Within r2SCAN, the 11 non-hydroxyl O atoms (those within 4 Å of the defect) at interstitial H (charge +1; as a hydroxyl; nearest metals In at 2.6 Å, In at 2.6 Å, In at 3.0 Å, Ga at 3.0 Å and Zn at 3.3 Å) in reduced-density amorphous InGaZnO4 (ρ = 4.75 g cm⁻³) (remark: not checked against measurements; a learned potential made the glass; without the cell's charged background, about 0.2 eV higher per unit of positive charge) is found to have an average initial-state O 1s BE shift vs. the same atoms in the defect-free cell of 0.19 eV.